Computed values

We ran LAK on r2SCAN geometries on a Zn atom (bonded to 4 O; 2.79 Å from the defect) at interstitial H (charge +1; as a hydroxyl; nearest metals Zn at 2.4 Å, Zn at 2.5 Å, In at 2.7 Å, Ga at 2.7 Å and Zn at 2.8 Å) in a-InGaZnO$_4$ (cooling rate 3 K/ps) (remark: such values missed their lab check; a learned potential made the glass; includes a lasting rearrangement of the glass) and found that its electric quadrupole interaction constant C_Q(⁶⁷Zn) is -15.0 MHz.